Within RPBE on rescaled rev-vdW-DF2 geometries, B adsorbed on Mo(111) (1.9 B atoms per nm², energetically preferred site) (remark: the same calculation in rev-vdW-DF2 missed its lab check on pure metals) is found to have a binding energy of B to the surface with respect to gaseous BH3 minus 3/2 H2 (negative when exothermic) of -0.87 eV.